amorphous ternary oxide containing indium and zinc in a mole ratio of 1 to 3, O atom (of those within 4 Å) whose 1s level changes most at an O vacancy (charge 0) by LAK ΔSCF on r²SCAN geometries (remark: not checked against measurements; a learned potential made the glass; most sites may ionize in a larger cell; some sites aren't minima in HSE06; some sites include a lasting rearrangement of the glass) → site-averaged oxygen 1s core-electron binding energy shift (ΔCEBE) for the 11 sites bonded to 1 indium and 3 zinc atoms, relative to the oxygen mean in the defect-free film 0.06 eV, O 1s core-level shift (CLS) averaged over the 7 sites with 4 Zn as bonded neighbours and referenced to the mean O binding energy in the defect-free film 0.04 eV
an O vacancy near the interface of GeO2 on Ge(111), 4.7 Å into the amorphous GeO2 from interface 1, at a site bonded to 2 Ge by TASK (remark: one site in one model; one charge is only metastable; the same calculation in HSE06 missed its lab check) → thermodynamic transition level ε(+2/+1) relative to the Ge valence band maximum -0.71 eV, thermodynamic transition level ε(+2/0) relative to the Ge valence band maximum -1.35 eV, thermodynamic transition level ε(+1/0) relative to the Ge valence band maximum -1.99 eV
cleavage of the Si–O bond in Si(C₂H₅)(CH₃)₂-OSiH₃ (a model cluster for a silylated oxide or low-k dielectric) by aqueous HF₂⁻, explicit solvation by 3 further H2O, 1 mol dm⁻³ etchant, by an associative mechanism by ωB97M-V/SMD//B3LYP-D4 (remark: this method missed its lab check) → Gibbs free energy of activation ΔG‡ at 25 °C for the greatest climb from the reactants or any previously reached minimum 86.1 kJ mol⁻¹, common logarithm of the transition-state theory (TST) rate per bond per second in 1 molar etchant at 25 °C -2.3, log_10 of the second-order transition-state theory rate constant per bond in M⁻¹ s⁻¹ (25 °C, dilute limit) -2.3
cubic Y2O3 (Ia-3), Hf on Y's site next to a vacancy of O, in its lowest form at each charge by r²SCAN (remark: the supercell may bias an open shell's anisotropy; not checked against measurements) → minimum principal component of the elastic dipole tensor for q = 0 (positive = expansive) -6.9 eV, intermediate eigenvalue of the elastic dipole tensor in charge state 0 (positive for lattice expansion) -4.6 eV, elastic dipole tensor, max. principal value (q = 0, > 0 for expansion) -2.1 eV